originally bare monoclinic HfO2(-111) to which HF has been added at 0.8 per nm², recoil ejection of HfF from the surface, outward normal recoil on the HfF moiety as a whole, bridging ligands shared with neighbours included, surface coordination 6 Hf-O/1 F-Hf, Hf 1.71 Å down from the highest atom, 1.31 nm² surface cell, 0 K; r²SCAN; mean Bader charge ⟨q_O⟩ of its bonding partners before the recoil: -1.30 e